{"compound": "Si:Hf0.5Zr0.5O2 in the antipolar Pbca phase, 6.25 cation% Si", "system": "in-plane lattice fixed to the polar phase's (001) plane at +2% biaxial strain, most stable orientation of this phase, one Hf15Zr15Si2O64 special quasirandom structure", "method": "r2SCAN meta-GGA", "remark": "not checked against measurements", "E − E(monoclinic film) [meV per formula unit]": 118.0}
{"compound": "Si:ZrO2 in the antipolar Pbca phase, 6.25 cation% Si", "system": "in-plane lattice fixed to the polar phase's (001) plane at +2% biaxial strain, most stable orientation of this phase, one Zr30Si2O64 special quasirandom structure", "method": "r2SCAN meta-GGA", "remark": "not checked against measurements", "E − E(monoclinic film) [meV per formula unit]": 110.0}